Calculated properties

Compound  Case  Method  Remark  Result
pseudomorphic Si₀.₅Ge₀.₅ layer on the Si(001) substrate  interstitial H (charge -1; 7.5 Å into the Si0.5Ge0.5 from the interface; nearest its centre are H at 0.0 Å, Si at 1.6 Å and Si at 2.3 Å) in a stack  PBEsol on HSE06 geometries  atoms' shifts narrowly missed their lab check; one small model of the interface  change in Si 2p binding energy on introducing the defect (initial-state model, 2-atom average at 4.4 Å from the defect centre) -0.23 eV; defect-induced Ge 2p core-level binding-energy shift without final-state effects, for an individual atom 4.5 Å from the defect centre -0.17 eV
SiO₂/Si(110)  Si vacancy (charge 0; 8.6 Å into the Si from the interface; nearest its centre are Si at 2.0 Å, Si at 2.0 Å and Si at 2.1 Å) in a stack  PBEsol on HSE06 geometries  atoms' shifts narrowly missed their lab check; one small model of the interface  initial-state Si 2p BE shift due to the defect for the atom with the lower of 2 distinct values 2.0 Å from its center 0.41 eV; change in Si 2p binding energy on introducing the defect (initial-state model, single atom, higher in value of 2 kinds of site 2.0 Å from the defect centre) 0.58 eV; change in Si 2p binding energy on introducing the defect (initial-state model, 2-atom average at 2.1 Å from the defect centre) 0.45 eV; change in Si 2p binding energy on introducing the defect (initial-state model, 3-atom average at 3.5 Å from the defect centre) 0.27 eV; defect-induced Si 2p core-level binding-energy shift without final-state effects, for an individual atom 3.6 Å from the defect centre 0.25 eV; change in Si 2p binding energy on introducing the defect (initial-state model, 3-atom average at 3.8 Å from the defect centre) -0.05 eV